Q: What does SCAN give for Mo₄W₃ (Fmm2, #42) (under 6 GPa pressure)?
A: The density of states N(E) averaged over approximately E_F ± 0.2 eV is 0.526 states/eV per atom.

Q: What does LDA give for α-AuTi (ε_biax = +1% in the (001) plane)?
A: The density of states N(E) averaged over approximately E_F ± 0.2 eV is 0.548 states/eV per atom, the ⟨v_F⟩ is 3.828 10⁵ m/s, the total energy per atom referenced to zero strain is 2.011 meV atom⁻¹ and the half-trace of the in-plane stress tensor (compression negative) is 1.997 GPa.

Task: estimate the MS-PBEl result for Hf3S4Te2 (P-3m1).
Answer: density of states N(E) averaged over approximately E_F ± 0.2 eV 0.233 states/eV per atom

Q: What does r²SCAN give for IrRu (I41/amd)?
A: The density of states N(E) averaged over approximately E_F ± 0.2 eV is 0.848 states/eV per atom and the ⟨v_F⟩ is 6.937 10⁵ m/s.

Task: estimate the HSE06 result for Co₃Mn₂NiPt₂ (I4̄m2, #119).
Answer: density of states N(E) averaged over approximately E_F ± 0.2 eV 0.349 states/eV per atom, spin polarisation in the vicinity of the Fermi level -44.96 % and maximum local spin moment 3.946 Bohr magnetons

Task: estimate the PBEsol result for Ca4RhSn3 (Pmm2) (remark: doubtful: it relaxed to a cell whose proportions differ from the given one's by over 8%).
Answer: density of states N(E) averaged over approximately E_F ± 0.2 eV 0.573 states/eV per atom

Task: estimate the PBEsol+SOC result for AlCo₂Sc₂ (Immm, #71).
Answer: density of states N(E) averaged over approximately E_F ± 0.2 eV 0.822 states/eV per atom

Task: estimate the r²SCAN result for Li₃SnSr₄ (Pmm2, #25) (remark: doubtful: the cell isn't fully relaxed).
Answer: density of states N(E) averaged over approximately E_F ± 0.2 eV 0.780 states/eV per atom

Q: What does PBEsol give for Fe2ZnSi (P4/mmm) (+4.5% uniaxial strain along [001])?
A: The density of states N(E) averaged over approximately E_F ± 0.2 eV is 1.004 states/eV per atom, the ⟨v_F⟩ is 2.639 10⁵ m/s, the spin polarisation in the vicinity of the Fermi level is -59.65 %, the maximum local spin moment is 0.744 Bohr magnetons, the magnetocrystalline anisotropy per atom (positive favours an easy axis over an easy plane) is 0.037 meV atom⁻¹ and the magnetocrystalline anisotropy energy density (positive for an easy axis) is 0.537 MJ/m³.

Q: What does optB88-vdW give for δ-WN (P-6m2)?
A: The density of states N(E) averaged over approximately E_F ± 0.2 eV is 0.527 states/eV per atom and the ⟨v_F⟩ is 6.919 10⁵ m/s.

Q: What does LAK give for Nb₂S₆W (P6̄m2, #187) (under 1.5 GPa pressure)?
A: The density of states N(E) averaged over approximately E_F ± 0.2 eV is 0.567 states/eV per atom.

Task: estimate the vdW-DF3-opt2 result for CN₃Nb₃Ti (P3m1, #156) (-3.6% uniaxial deformation along [112̄0]).
Answer: density of states N(E) averaged over approximately E_F ± 0.2 eV 0.400 states/eV per atom

Task: estimate the r²SCAN result for S₂Se₄Ta₂W (P3m1, #156).
Answer: density of states N(E) averaged over approximately E_F ± 0.2 eV 0.516 states/eV per atom

Q: What does r2SCAN+rVV10 give for MoPtSe₃Te (Cm, #8)?
A: The density of states N(E) averaged over approximately E_F ± 0.2 eV is 0.686 states/eV per atom.

Q: What does PBEsol give for Fe₂Sc₂Zn (Immm, #71)?
A: The density of states N(E) averaged over approximately E_F ± 0.2 eV is 0.832 states/eV per atom, the spin polarisation in the vicinity of the Fermi level is -14.92 % and the maximum local spin moment is 0.832 Bohr magnetons.

Q: What does optB88-vdW give for Hf5MoIr4 (P4/mmm)?
A: The density of states N(E) averaged over approximately E_F ± 0.2 eV is 0.616 states/eV per atom.

Task: estimate the LDA result for UMn2 (Fd-3m).
Answer: density of states N(E) averaged over approximately E_F ± 0.2 eV 2.155 states/eV per atom, spin polarisation in the vicinity of the Fermi level 2.50 % and maximum local spin moment 0.696 Bohr magnetons

Q: What does N12 give for CdHgS₄Sn₂ (P2/m, #10)?
A: The density of states N(E) averaged over approximately E_F ± 0.2 eV is 0.177 states/eV per atom.

Q: What does PBEsol give for Ge₂LaPdPt (I4̄m2, #119)?
A: The density of states N(E) averaged over approximately E_F ± 0.2 eV is 0.622 states/eV per atom.

Q: What does r2SCAN+rVV10 give for SnMoSSe3 (Pm)?
A: The density of states N(E) averaged over approximately E_F ± 0.2 eV is 0.329 states/eV per atom.

Task: estimate the TASK result for a nanosheet of Ga₂GeSe₄.
Answer: density of states N(E) averaged over approximately E_F ± 0.2 eV 0.194 states/eV per atom

Task: estimate the PBEsol result for CoNiSn (F4̄3m, #216) (remark: not the ground state).
Answer: density of states N(E) averaged over approximately E_F ± 0.2 eV 1.862 states/eV per atom, ⟨v_F⟩ 1.722 10⁵ m/s, spin polarisation in the vicinity of the Fermi level -70.30 %, arithmetic mean of the Voigt and Reuss shear moduli 26.37 GPa, Young's modulus (Voigt–Reuss–Hill average) 74.32 GPa and c11 170.7 GPa

Task: estimate the PBEsol result for Ag₂MgZn (P4/mmm, #123) (lattice fixed to that of MgAg₂Sn).
Answer: density of states N(E) averaged over approximately E_F ± 0.2 eV 0.307 states/eV per atom

Task: estimate the rSCAN result for Ir₇Ru (Fm3̄m, #225).
Answer: density of states N(E) averaged over approximately E_F ± 0.2 eV 0.936 states/eV per atom